Computed values

## InGaZnO4 (amorphous), O atom (bonded to 1 In, 1 Ga and 2 Zn; to 1 In, 1 Ga and 1 Zn without the defect; 3.73 Å from the defect) at an O vacancy holding one H (charge -1; as H on metal; the missing O was bonded to 1 In, 1 Ga and 1 Zn; nearest metals In at 1.8 Å, Zn at 1.9 Å, Ga at 2.1 Å, In at 2.7 Å and In at 3.5 Å)
HSE06 on r2SCAN geometries results
remark: such values missed their lab check; a learned potential made the glass; it may ionize in a larger cell; metals trap two of the electrons, and in HSE06 such forms are almost never as stable as charge +1
C_Q (e²qQ/h) of ¹⁷O: -2.34 MHz

## In2O3 (amorphous), O atom (bonded to 3 In; 2.95 Å from the defect) at an O vacancy (charge 0; the missing O was bonded to 3 In; nearest metals In at 1.5 Å, In at 2.0 Å, In at 2.3 Å, In at 3.4 Å and In at 3.6 Å)
r2SCAN meta-GGA results
remark: such values missed their lab check; a learned potential made the glass; it may ionize in a larger cell
C_Q (e²qQ/h) of ¹⁷O: 5.07 MHz
η (EFG): 0.42

## amorphous In-Ga-Zn-O (In:Ga:Zn = 2:1:1), O atom (bonded to 2 In and 1 Ga at 1.83 to 2.14 Å), defect-free, quenched sample 4
r2SCAN with semicore states results
remark: such values missed their lab check; a learned potential made the glass
C_Q (e²qQ/h) of ¹⁷O: 6.30 MHz

## amorphous In-Ga-Zn-O (In:Ga:Zn = 2:1:2), O atom (bonded to 2 In and 1 Zn; 3.25 Å from the defect) at an O vacancy holding one H (charge +1; as H on metal; the missing O was bonded to 3 In and 1 Zn; nearest metals Zn at 1.8 Å, In at 2.2 Å, In at 2.4 Å, In at 2.6 Å and In at 3.2 Å)
HSE06 on r2SCAN geometries results
remark: such values missed their lab check; a learned potential made the glass
C_Q (e²qQ/h) of ¹⁷O: 3.80 MHz

## amorphous In-Ga-Zn oxide (In:Ga:Zn = 4:1:1), O atom (bonded to 3 In and 1 Ga; 2.57 Å from the defect) at interstitial H (charge +1; as a hydroxyl; nearest metals Zn at 2.3 Å, In at 2.6 Å, Ga at 2.7 Å, In at 2.7 Å and In at 2.9 Å)
LAK on r2SCAN geometries results
remark: such values missed their lab check; a learned potential made the glass; includes a lasting rearrangement of the glass
C_Q (e²qQ/h) of ¹⁷O: -2.19 MHz

## amorphous In-Ga-Zn-O (In:Ga:Zn = 1:4:1), O atom (bonded to 2 Ga and 1 Zn; 3.28 Å from the defect) (the lower in coupling of 2 such) at interstitial H (charge -1; as a hydroxyl; nearest metals Ga at 2.4 Å, Zn at 2.5 Å, Zn at 2.5 Å, Ga at 2.8 Å and In at 3.0 Å)
LAK on r2SCAN geometries results
remark: such values missed their lab check; a learned potential made the glass; it may ionize in a larger cell; metals trap two of the electrons, and in HSE06 such forms are almost never as stable as charge +1; the sign means little, as η is near 1
C_Q (e²qQ/h) of ¹⁷O: -4.23 MHz

## amorphous In-Ga-Zn-O (In:Ga:Zn = 3:1:2), O atom (bonded to 1 In, 2 Ga and 1 Zn; 3.11 Å from the defect) at an O vacancy (charge +2; the missing O was bonded to 2 In and 1 Ga; nearest metals In at 2.2 Å, In at 2.5 Å, Ga at 3.0 Å, Ga at 3.1 Å and In at 3.3 Å)
r2SCAN meta-GGA results
remark: such values missed their lab check; a learned potential made the glass; includes a lasting rearrangement of the glass
C_Q (e²qQ/h) of ¹⁷O: -3.82 MHz
η (EFG): 0.84

## amorphous In-Ga-Zn-O (In:Ga:Zn = 4:2:3), O atom (bonded to 3 In and 1 Zn at 2.07 to 2.45 Å), defect-free, quenched sample 3
HSE06 on r2SCAN geometries results
remark: such values missed their lab check; a learned potential made the glass
C_Q (e²qQ/h) of ¹⁷O: 4.50 MHz

## amorphous indium zinc oxide with an atomic In:Zn ratio of 1:1, O atom (bonded to 1 In and 3 Zn at 1.98 to 2.10 Å), defect-free, quenched sample 3
r2SCAN meta-GGA results
remark: such values missed their lab check; a learned potential made the glass; the sign means little, as η is near 1
C_Q (e²qQ/h) of ¹⁷O: -2.11 MHz
η (EFG): 0.99

## amorphous indium gallium oxide with an atomic In:Ga ratio of 1:5, O atom (bonded to 3 Ga at 1.89 to 1.91 Å) (the lower in coupling of 2 such), defect-free, quenched sample 1
r2SCAN meta-GGA results
remark: such values missed their lab check; a learned potential made the glass
C_Q (e²qQ/h) of ¹⁷O: 4.49 MHz
η (EFG): 0.61

## amorphous In-Ga-Zn-O (In:Ga:Zn = 1:1:2), O atom (bonded to 2 Ga and 1 Zn; 2.87 Å from the defect) at an O vacancy holding one H (charge +1; as H on metal; the missing O was bonded to 2 Ga and 1 Zn; nearest metals Ga at 1.8 Å, Ga at 2.1 Å, Ga at 3.2 Å, Zn at 3.4 Å and Zn at 3.4 Å)
LAK on r2SCAN geometries results
remark: such values missed their lab check; a learned potential made the glass; includes a lasting rearrangement of the glass
C_Q (e²qQ/h) of ¹⁷O: -4.30 MHz

## amorphous In-Ga-Zn oxide (In:Ga:Zn = 1:1:4), O atom (bonded to 1 In, 1 Ga and 2 Zn; to 1 Ga and 2 Zn without the defect; 3.29 Å from the defect) at an O vacancy (charge 0; the missing O was bonded to 1 In, 1 Ga and 1 Zn; nearest metals Ga at 1.4 Å, Zn at 1.5 Å, In at 2.8 Å, Ga at 3.3 Å and Zn at 3.5 Å)
HSE06 on r2SCAN geometries results
remark: such values missed their lab check; a learned potential made the glass
C_Q (e²qQ/h) of ¹⁷O: -3.28 MHz

## Ga2O3 (amorphous), O atom (bonded to 3 Ga at 1.87 to 1.92 Å), defect-free, quenched sample 2
HSE06 on r2SCAN geometries results
remark: such values missed their lab check; a learned potential made the glass
C_Q (e²qQ/h) of ¹⁷O: 6.00 MHz

## amorphous In-Ga-Zn-O (In:Ga:Zn = 3:1:1), O atom (bonded to 2 In and 1 Ga; 2.72 Å from the defect) at an O vacancy holding one H (charge -1; as H on metal; the missing O was bonded to 3 In and 1 Ga; nearest metals Ga at 1.4 Å, In at 2.0 Å, In at 2.5 Å, In at 3.6 Å and Ga at 3.9 Å)
HSE06 on r2SCAN geometries results
remark: such values missed their lab check; a learned potential made the glass; metals trap two of the electrons, and in HSE06 such forms are almost never as stable as charge +1
C_Q (e²qQ/h) of ¹⁷O: 3.84 MHz

## amorphous In-Ga-Zn-O (In:Ga:Zn = 2:2:1), O atom (bonded to 1 In, 1 Ga and 2 Zn at 1.91 to 2.16 Å), defect-free, quenched sample 6
HSE06 on r2SCAN geometries results
remark: such values missed their lab check; a learned potential made the glass
C_Q (e²qQ/h) of ¹⁷O: 2.02 MHz

## amorphous In-Ga-Zn-O (In:Ga:Zn = 5:1:3), O atom (bonded to 2 In, 1 Ga and 1 Zn; 2.82 Å from the defect) at an O vacancy holding two H (charge +2; as one H on metal and a hydroxyl; the missing O was bonded to 2 In and 1 Zn; nearest metals In at 2.0 Å, In at 2.1 Å, Zn at 2.3 Å, In at 3.2 Å and Zn at 3.3 Å)
HSE06 on r2SCAN geometries results
remark: such values missed their lab check; a learned potential made the glass
C_Q (e²qQ/h) of ¹⁷O: 3.05 MHz

## amorphous In-Ga-Zn-O (In:Ga:Zn = 1:3:6), O atom (bonded to 1 Ga and 3 Zn; 3.32 Å from the defect) at an O vacancy holding two H (charge 0; as two H on metals; the missing O was bonded to 1 Ga and 3 Zn; nearest metals Ga at 1.9 Å, Zn at 2.0 Å, Zn at 2.0 Å, Zn at 2.3 Å and Ga at 3.4 Å)
HSE06 on r2SCAN geometries results
remark: such values missed their lab check; a learned potential made the glass
C_Q (e²qQ/h) of ¹⁷O: -3.09 MHz

## amorphous In-Ga-Zn-O (In:Ga:Zn = 5:1:6), O atom (bonded to 2 In and 2 Zn at 1.95 to 2.24 Å), defect-free, quenched sample 3
LAK on r2SCAN geometries results
remark: such values missed their lab check; a learned potential made the glass
C_Q (e²qQ/h) of ¹⁷O: -1.07 MHz